First-principles data

At the DFT-r2SCAN level, Zn4Sn3GeN8 [P1, triclinic] shows a m_h* (harmonic average over directions) of 0.309 m_e and a formation energy referenced to the Pna21 phases of ZnGeN2 and ZnSnN2 of 9.860 meV/atom.

According to DFT-r2SCAN, Cu substituting for Mg (10-fold site) in Mg5YPt [Cmcm] (1 in 30) has a density of states within about 0.4 eV of the Fermi energy of 0.444 states/eV per atom.

At the MACE-MPA-0+D3(BJ) (machine-learned potential) level, C_O (site 3 of 4) in LaTaO4 [Cmc21, orthorhombic] (substituted fraction x = 1/16) shows a substitution energy E_sub of 8.24 eV.

According to DFT-PBEsol, Sc4ZrRh (110) [C2/m, monoclinic] (film thickness 6.3 Å) has a surface energy of 1.59 J/m².

According to rVV10, a 2D form of GaTe [R-3m, rhombohedral] (1L) has an IP of 5.40 eV. Experiment gives GaTe (C2/m) an ionisation energy of 4.95 eV.

At the DFT-PBEsol level, Cd_Pd (next to 6 Au and 6 Pd) in Pd5Au6 [C2/m, monoclinic] (substituted fraction x = 1/15) shows a density of states within about 0.4 eV of the Fermi energy of 0.684 states/eV per atom.

At the DFT-r2SCAN level, Vac_Na⁰ in K2NaBP2 [C2/m, monoclinic] (calculated in a cell of 36 atoms) (remark: doubtful) shows a net spin magnetization integrated over the cell of 0.259 μ_B and a maximum local spin moment of 0.029 μ_B.

At the DSH level, Vac_Al⁰ (site 1 of 2) in ZnAl2SnO6 [R3, rhombohedral] (calculated in a cell of 40 atoms) shows a theoretical HOMO-LUMO gap of 2.717 eV, a net spin magnetization integrated over the cell of 3 μ_B and a maximum local spin moment of 0.686 μ_B.

According to DFT-PBEsol, orthorhombic EuCrO3 (100) (film thickness 8.1 Å) (remark: not the ground state) has a surface energy of 1.28 J/m².

According to DFT-PBEsol, In_Cd in Ca2CdBi2 [Cmc21, orthorhombic] (substituted fraction x = 1/6) (remark: doubtful) has a substitution energy E_sub of 0.49 eV.

According to PET-OMat-S (machine-learned potential), Y2Ge5 [Pmmn, orthorhombic] (remark: without LO-TO splitting) has a maximum zone-center phonon frequency (no LO-TO splitting) of 245 1/cm.

At the rVV10 level, ScBr2I [C2/m, monoclinic] shows a mean atomic volume of 33.2 Å3/atom.

At the r2SCAN+D3(BJ) level, a neutral O vacancy (2-fold site) in CsPO3 [Pnma] (40-atom cell, from the pure elements) shows a defect formation energy of 4.22 eV.

At the DFT-PBEsol level, MgCd2S2Se (100) [Imm2, orthorhombic] (film thickness 8.3 Å) shows an IP of 6.13 eV.

At the DFT (LDA) level, Vac_Cu⁰ (13-fold site) in Au4Cu3 [I4/mmm, tetragonal] (calculated in a cell of 35 atoms) shows a density of states within about 0.4 eV of the Fermi energy of 0.264 states/eV per atom.

According to HISS, BiGaO3 (001) [Pcca, orthorhombic] (film thickness 19.8 Å) has an electron affinity of 2.28 eV.